DFT results

Ba5Mg (P4/mmm), (110) surface, 12.3 Å film by PBEsol -> surface formation energy 0.4 J/m2
Sc₅PS₄ (Immm), (001) face, slab thickness = 9.1 Å by r2SCAN -> surface formation energy 1.2 J/m2
MgLa₃Pt₂AuIn₂ (Amm2), (110) face, slab thickness = 8.0 Å by r²SCAN+SOC (remark: doubtful: it includes the strain energy of another functional's geometry) -> surface formation energy 1.1 J/m2
Sr₂Cu (I4/mmm), (101) face, slab thickness = 11.0 Å by PBEsol -> surface formation energy 0.6 J/m2
MnNi₅ (Cmmm), (100) face, slab thickness = 5.2 Å by MEAM (force field) -> surface formation energy 1.9 J/m2
TaW₂MoN₄ (P-6m2), (11-20) face, slab thickness = 7.1 Å by r2SCAN -> surface formation energy 2.7 J/m2
orthorhombic antiperovskite Sr₃SiO, (001) face, slab thickness = 14.1 Å by SevenNet-0 (machine-learned potential) -> surface formation energy 0.2 J/m2
Ti₆RhNi₅ (C2/m), (100) face, slab thickness = 19.1 Å by PBEsol -> surface formation energy 2.1 J/m2
PbCd₄Te₅ (Imm2), (100) face, slab thickness = 4.6 Å by r2SCAN -> surface formation energy 0.2 J/m2
Ni₅Ga₂Sb (I4/mmm), (100) face, slab thickness = 9.3 Å by r2SCAN -> surface formation energy 1.5 J/m2
RbK₂PtO₄ (I-4m2), (100) face, slab thickness = 12.7 Å by HSE06 (remark: doubtful: it includes the strain energy of another functional's geometry) -> surface formation energy 0.4 J/m2
ordered Ga₀.₅Al₀.₅P (P2₁/m), (001) face, slab thickness = 6.4 Å by HISS (remark: doubtful: it includes the strain energy of another functional's geometry) -> surface formation energy 0.7 J/m2